Calculated properties

crystal	space group	system	functional	remark	surface energy γ [J m-2]
Ni2SrSi2N	I4/mmm, no. 139	(213) surface, NM calculation	r2SCAN meta-GGA	-	1.5
Hf2Ge	I4/mcm, no. 140	(211) surface	r2SCAN meta-GGA	-	2.1
SnTl6Br8	R-3, no. 148	(10-14) surface	r2SCAN+rVV10	-	0.2
Ti2LuNaO6	Pmn2_1, no. 31	(210) surface	r2SCAN meta-GGA	-	1.2
La16RhSi11	P-4	(100) surface	r2SCAN meta-GGA	-	0.9
LiSiF5	P-1, no. 2	(11-2) surface	r2SCAN+rVV10	-	0.5
AgTlTe	Pnma, no. 62	(100) surface	r2SCAN+rVV10	-	0.4
OsAl6Lu17O36	P1, no. 1	(001) surface	r2SCAN meta-GGA	-	1.4
Cu2Ni	P-3m1, no. 164	(0001) surface	r2SCAN meta-GGA	-	1.6
Y6MoO12	R-3	(21-31) surface	r2SCAN meta-GGA	-	0.9
Al5Cd	P6/mmm, no. 191	(10-10) surface	r2SCAN+rVV10	perhaps lowered by a distortion	0.6
Sn2Zn2SbAs3	C2, no. 5	(001) surface	r2SCAN+rVV10	-	0.7